DFT results

formula, space group, case, functional, remark, ΔHf [eV/atom], experiment
YSc2N3, P4/nmm, -, MS-PBEl, doubtful: it includes the strain energy of another functional's geometry, -1.78, -
NiAs-type MgSe, -, -, BEEF-vdW, -, -1.24, "MgSe (NaCl type (B1), Fm-3m): formation enthalpy -272 kJ/mol (298 K)"
Mo6Nb3W, P21/m, -, PET-OMAD-S (machine-learned potential), -, -0.08, -
SrV2O6, C2/m, -, HSE06, doubtful: it includes the strain energy of another functional's geometry, -2.64, -
InSbTe2, P21/m, -, rVV10, -, -0.15, -
Al2Co3Ni2Ti3, C2/m, -, r2SCAN, -, -0.48, -
La3NTe3, C2/m, -, SevenNet-l3i5+D3(BJ) (machine-learned potential), -, -1.67, -
CoCu3Pt2Ti2, Pm, -, PET-OMat-S (machine-learned potential), -, -0.44, -
EuIr2Si2, I4/mmm, -, HSE06, doubtful: it includes the strain energy of another functional's geometry, -1.04, -
La3IrO7, Cmcm, -, HSE06, doubtful: it includes the strain energy of another functional's geometry, -2.69, -
V3S4, P63/m, -, r2SCAN, -, -1.17, -
CrS6Ta2, P-31m, -, r2SCAN, doubtful: it includes the strain energy of another functional's geometry, -1.10, -
Cs2CuI6Mn, I4/mmm, -, r2SCAN, -, -1.15, -
GdLiO2, Pnma, -, r2SCAN, doubtful: it includes the strain energy of another functional's geometry, -3.12, -
HRbS, R3m, -, HSE06, -, -0.84, "HRbS (R-3m): formation enthalpy -62.4 kcal/mol, or -0.902 eV/atom (298 K)"
GePb3Te12, I4/mmm, -, r2SCAN, -, -0.12, -
Nb8Zn2C4AsP, Imm2, -, vdW-DF3-opt1, doubtful: it includes the strain energy of another functional's geometry, -0.62, -
HfNiTiZr, I4/mmm, -, MS1, doubtful: it includes the strain energy of another functional's geometry, -0.18, -
Sb4SeTe3Ti4, C2, -, PET-MAD-S 1.6 (machine-learned potential), -, -0.63, -
SSb4Te5, C2/m, "2D sheet, 1L", rSCAN, doubtful: it includes the strain energy of another functional's geometry, -0.12, -
As8Cd4GeSn3, C2, -, r2SCAN, -, -0.18, -
TiMoC2, R-3m, -, BEEF-vdW, doubtful: it includes the strain energy of another functional's geometry, -0.48, -
AsNi2, Fm-3m, -, MACE-MPA-0 (machine-learned potential), -, -0.23, -
Al2As2In2PSb, Cmm2, -, LDA, -, -0.27, -
F6K2Rh, P-3m1, -, PBEsol, -, -2.22, -
Hg2MgO3, Cmc21, -, LDA, doubtful: it includes the strain energy of another functional's geometry, -1.24, -
Al9BaMn2, P6/mmm, -, r2SCAN, doubtful, -0.23, -
Ag8MgSn2, C2/m, -, r²SCAN+rVV10, doubtful: it includes the strain energy of another functional's geometry, -0.02, -
alpha-Ga2O3, -, -, PBEsol, -, -1.93, Ga2O3 (C2/m): formation enthalpy -1080 kJ/mol (298 K)
Al2CaPd4Y, P-6m2, -, PBEsol, -, -0.85, -
Hf4Zr4MoW3Ir4, P-43m, -, HSE06, -, -0.48, -
V6FeIr, Pm-3, -, r²SCAN+rVV10, -, -0.31, -